DFT results

r2SCAN+rVV10 predicts that a free-standing (100) film of 6 cation layers cut from antipolar orthorhombic (Pbca) HfO2 (indexed on a 10.0 × 5.2 × 5.0 Å cell, with 1 HF taken up on each face per 26 Å² cell) (remark: the same calculation in HSE06 missed its lab check; sensitive to the arrangement of H; the k-mesh can miss a band edge) has an ionisation energy (from the bulk band edge, mean of both faces) of 8.41 eV.